optB88-vdW predicts that ScRh4Ga3(10-10) [R-3m, No. 166] (6.2 Å thin film) has a N(E) within ~0.2 eV of EF of 0.491 states/eV per atom.
HSE12s predicts that Sc3Ga [Pm-3m, No. 221] has a N(E) within ~0.2 eV of EF of 1.324 states/eV per atom and an average vF of 2.853 10⁵ m/s.
r2SCAN meta-GGA predicts that Y3Pd2Al(1 1 0) [P4/mmm, No. 123] (4.9 Å thin film) has a N(E) within ~0.2 eV of EF of 0.651 states/eV per atom.
HSE12s gives a (1 1 0) slab of CaP3 (calcium triphosphide) [C2/m, No. 12] (10.6 Å thin film) a N(E) within ~0.2 eV of EF of 0.377 states/eV per atom.
SG4 gives HfAg3(1 0 0) [P4/nmm, No. 129] (9.6 Å thin film) a N(E) within ~0.2 eV of EF of 0.472 states/eV per atom.
DFT-LDA gives the (110) surface of TaNiAl2 [P4/mmm] (10.0 Å film) a N(E) within ~0.2 eV of EF of 0.483 states/eV per atom.
DFT (PBEsol) predicts that Hf2Sn(0 0 1) [I4/mmm, No. 139] (14.4 Å thin film) has a N(E) within ~0.2 eV of EF of 1.180 states/eV per atom.
SCAN+rVV10 gives MnFe3Co(1 0 0) [Imm2, No. 44] (6.0 Å thin film) a N(E) within ~0.2 eV of EF of 0.894 states/eV per atom, a near-EF spin polarization of -49.81 % and a highest spin magnetic moment among all atomic sites of 3.791 Bohr magnetons.
HSE12 predicts that Ti4SnBiN2 [P-6m2, No. 187] has a N(E) within ~0.2 eV of EF of 0.404 states/eV per atom.
DFT-LDA gives Rh5Zn(1 0 1) [P4/mmm, No. 123] (7.8 Å thin film) a N(E) within ~0.2 eV of EF of 1.462 states/eV per atom.
WC gives Nb2CuSi2 [Immm, No. 71] a N(E) within ~0.2 eV of EF of 0.456 states/eV per atom.
HSE06 hybrid DFT predicts that Hf4MoPd [P4/mmm] has a N(E) within ~0.2 eV of EF of 1.040 states/eV per atom.
HSE06 hybrid DFT gives Zr5Mo(1 1 0) [P4/mmm, No. 123] (4.7 Å thin film) a N(E) within ~0.2 eV of EF of 1.044 states/eV per atom.
r2SCAN+SOC gives Pt4Cu3(1 0 0) [I4/mmm, No. 139] (4.1 Å thin film) a N(E) within ~0.2 eV of EF of 1.058 states/eV per atom.
DFT (PBEsol) gives SrPt2GaAl(1 0 0) [I-4m2, No. 119] (4.2 Å thin film) (remark: doubtful) a N(E) within ~0.2 eV of EF of 0.667 states/eV per atom.
r2SCAN meta-GGA predicts that Sc6RuCo(1 0 0) [I4/mmm, No. 139] (8.9 Å thin film) has a N(E) within ~0.2 eV of EF of 0.753 states/eV per atom, a near-EF spin polarization of 23.46 % and a highest spin magnetic moment among all atomic sites of 1.462 Bohr magnetons.
HSE06 hybrid DFT predicts that a (001) slab of NbV2Ga2 (~10 Å thick ({110} of the parent tetragonal lattice), outermost V replaced by Ta) (remark: doubtful: the cells may be in different spin or electronic states, so their differences needn't come from the stated change) has a N(E) within ~0.2 eV of EF of 0.543 states/eV per atom.
r2SCAN meta-GGA gives Hf4SbAsP2 [P-6m2] a N(E) within ~0.2 eV of EF of 0.211 states/eV per atom.
DFT (PBEsol) gives a (001) slab of Ta2Rh2In (approximately 8 Å thick, indexed in the ordered unit cell, with Mo on the outermost Ta sites) a N(E) within ~0.2 eV of EF of 1.360 states/eV per atom.
DFT (PBEsol) predicts that a (110) slab of TiTe4 (≈14 Å thick, Te → S substitution at the outermost Te sites) (remark: doubtful) has a N(E) within ~0.2 eV of EF of 0.328 states/eV per atom.
DFT (PBEsol) gives a (11-20) slab of CuCoS2 (approximately 12 Å thick, indexed in the ordered unit cell, with Ni on the outermost Co sites) a N(E) within ~0.2 eV of EF of 0.274 states/eV per atom.
DFT (PBEsol) predicts that Co3CuAl4(1 1 0) [P2/m, No. 10] (4.6 Å thin film) has a N(E) within ~0.2 eV of EF of 0.721 states/eV per atom, a near-EF spin polarization of -31.66 % and a highest spin magnetic moment among all atomic sites of 0.564 Bohr magnetons.
r2SCAN meta-GGA predicts that Sr2PbGe2 [Cmmm] has a N(E) within ~0.2 eV of EF of 0.354 states/eV per atom.
DFT (PBEsol) gives FeAs4(0 1 0) [C2/m, No. 12] (11.2 Å thin film) a N(E) within ~0.2 eV of EF of 0.558 states/eV per atom, a near-EF spin polarization of -51.00 % and a highest spin magnetic moment among all atomic sites of 1.573 Bohr magnetons.